{"formula": "ZrO₂, tetragonal, S.G. P42/nmc", "case": "coherent with the (101) plane of the polar phase at 0% biaxial strain, in its own most stable orientation", "xc": "r2SCAN+rVV10", "effective coordination number of Zr": 6.6, "mean bond length of Zr [Å]": 2.154, "effective coordination number of O": 3.3, "mean bond length of O [Å]": 2.154}